Computed values

PtVMoSe6, neutral Mo-on-Se antisite (next to 2 Mo and 1 Pt) in a sheet, 27-atom cell, from the pure elements by PBEsol => defect formation energy 3.72 eV
YCo2P2 in P-3m1, neutral Co vacancy, 30-atom cell, from the pure elements by LDA (remark: doubtful: it includes the strain energy of another functional's geometry) => defect formation energy 1.85 eV
InAgFr$_2$Cl$_6$ in Fm$\bar{3}$m, neutral francium-site vacancy (V$_{Fr}$), supercell size: 40 atoms, reference: pure elements by LDA (remark: doubtful: it includes the strain energy of another functional's geometry) => defect formation energy 5.15 eV
In$_4$TlI$_5$ in Immm, neutral indium self-interstitial (In$_{i}$), supercell size: 30 atoms, reference: pure elements by PBEsol (remark: doubtful: the cells may differ in a second way, such as a distortion that only some of them made, so their differences needn't come from the stated change) => defect formation energy 1.07 eV
TiZrSiGe in Pm, neutral titanium-site vacancy (V$_{Ti}$) (7-fold site), supercell size: 32 atoms, reference: pure elements by PET-MAD-S 1.6 (machine-learned potential) => defect formation energy 2.57 eV
AlTi$_2$ in I4/mmm, neutral hydrogen interstitial (H$_{i}$), Ti-rich case, periodic cell with 27 atoms by r2SCAN => defect formation energy -0.58 eV
CsRbLa2O4 in P-6m2, neutral O vacancy (site 1 of 2), 32-atom cell, from the pure elements by LDA (remark: doubtful: it includes the strain energy of another functional's geometry) => defect formation energy 6.52 eV
Al$_2$Ga$_5$InN$_8$ in P$\bar{4}$2m, neutral aluminum-site vacancy (V$_{Al}$) (site 2 of 2), supercell size: 32 atoms, reference: pure elements by PBEsol => defect formation energy 9.19 eV
RuTiBa$_2$O$_6$ in Fm$\bar{3}$m, neutral ruthenium-on-titanium antisite (Ru$_{Ti}$), supercell size: 40 atoms, reference: pure elements by vdW-DF3-opt1 => defect formation energy 7.16 eV
SrAl in Cmcm, neutral Al vacancy (10-fold site), 32-atom cell, Al-rich by HSE06 (remark: doubtful: it includes the strain energy of another functional's geometry) => defect formation energy 1.13 eV
Ge$_7$Si$_2$C$_3$ in Cm, neutral silicon-on-germanium antisite (Si$_{Ge}$) (site 4 of 7), supercell size: 36 atoms, reference: pure elements by r2SCAN+SOC (remark: doubtful: it includes the strain energy of another functional's geometry) => defect formation energy -0.56 eV
Ni$_3$Cs$_2$S$_4$ in Fmmm, neutral sulfur self-interstitial (S$_{i}$), supercell size: 36 atoms, reference: pure elements by r2SCAN+rVV10 => defect formation energy 0.56 eV
Si$_4$GeSn$_3$ in Pmm2, neutral silicon-site vacancy (V$_{Si}$) (site 3 of 3), supercell size: 32 atoms, reference: pure elements by HSE06 (remark: doubtful: it includes the strain energy of another functional's geometry) => defect formation energy 2.39 eV
FeCoNi4S8 in I-4m2, neutral Co-on-Ni antisite, 28-atom cell, from the pure elements by PBEsol => defect formation energy -0.28 eV
Ni$_2$PtFe in I4/mmm, neutral nickel-on-iron antisite (Ni$_{Fe}$) (site 2 of 2), supercell size: 48 atoms, reference: pure elements by PBEsol => defect formation energy 0.39 eV
Pd$_6$ScMg in P4/mmm, neutral palladium-on-magnesium antisite (Pd$_{Mg}$), supercell size: 32 atoms, reference: pure elements by r2SCAN+rVV10 => defect formation energy 1.67 eV
RbAlS2 in C2, neutral Rb vacancy, 32-atom cell, from the pure elements by PET-OMat-S+D3(BJ) (machine-learned potential) => defect formation energy 3.09 eV
Cd$_5$S$_2$SeTe$_2$ in Cm, neutral selenium-on-sulfur antisite (Se$_{S}$) (site 1 of 2), supercell size: 30 atoms, reference: pure elements by N12 (remark: doubtful: it includes the strain energy of another functional's geometry) => defect formation energy -0.05 eV
Pd9Au2Ag in P4/mmm, neutral Pd vacancy (site 4 of 4), 24-atom cell, from the pure elements by PBEsol => defect formation energy 1.31 eV
AlCr$_6$P in Pm$\bar{3}$, neutral aluminum-site vacancy (V$_{Al}$), supercell size: 32 atoms, reference: pure elements by r2SCAN => defect formation energy 2.96 eV
Al$_3$Ir$_4$Hf in P4/mmm, neutral aluminum-on-hafnium antisite (Al$_{Hf}$), supercell size: 32 atoms, reference: pure elements by MS0 (remark: doubtful: it includes the strain energy of another functional's geometry) => defect formation energy 0.59 eV
NiRh in I4$_1$/amd, neutral rhodium-site vacancy (V$_{Rh}$), Rh-rich case, periodic cell with 36 atoms by BEEF-vdW (remark: doubtful: it includes the strain energy of another functional's geometry) => defect formation energy 1.38 eV
TiZrTe$_4$ in P2/m, neutral zirconium-on-titanium antisite (Zr$_{Ti}$), supercell size: 24 atoms, reference: pure elements by TM (remark: doubtful: it includes the strain energy of another functional's geometry) => defect formation energy -0.65 eV
ZrMg$_3$ in P4/mmm, neutral magnesium self-interstitial (Mg$_{i}$), Zr-rich case, periodic cell with 32 atoms by r2SCAN (remark: doubtful) => defect formation energy 2.49 eV
SnPb$_3$S$_4$ in Pm, neutral sulfur-site vacancy (V$_{S}$) (site 4 of 4), supercell size: 32 atoms, reference: pure elements by optB88-vdW (remark: doubtful: it includes the strain energy of another functional's geometry) => defect formation energy 2.33 eV
In$_2$Sc$_6$O in Fm$\bar{3}$m, neutral indium self-interstitial (In$_{i}$), supercell size: 36 atoms, reference: pure elements by HSE06 (remark: doubtful: it includes the strain energy of another functional's geometry) => defect formation energy 2.58 eV
BaTi2Nb2O6 in P4/mmm, neutral O interstitial, 33-atom cell, from the pure elements by vdW-DF-cx (remark: doubtful: it includes the strain energy of another functional's geometry) => defect formation energy -3.74 eV
Hf$_2$CSn in R$\bar{3}$m, neutral hafnium-site vacancy (V$_{Hf}$), supercell size: 28 atoms, reference: pure elements by MS-PBEl (remark: doubtful: it includes the strain energy of another functional's geometry) => defect formation energy 3.21 eV
Nb2Pt3S8Se2 in P-3m1, neutral Se vacancy, 45-atom cell, from the pure elements by r2SCAN+D3(BJ) (remark: doubtful) => defect formation energy 1.45 eV
SnInSe$_3$ in P$\bar{1}$, neutral tin self-interstitial (Sn$_{i}$), supercell size: 30 atoms, reference: pure elements by LDA (remark: doubtful: it includes the strain energy of another functional's geometry) => defect formation energy -0.83 eV
HfSc$_2$Mg in P4/mmm, neutral scandium-site vacancy (V$_{Sc}$), supercell size: 48 atoms, reference: pure elements by mBEEF (remark: doubtful: it includes the strain energy of another functional's geometry) => defect formation energy 1.98 eV
FeSr$_3$N$_3$ in P6$_3$/m, neutral lithium interstitial (Li$_{i}$), supercell size: 28 atoms, reference: pure elements by SevenNet-0 (machine-learned potential) => defect formation energy 0.98 eV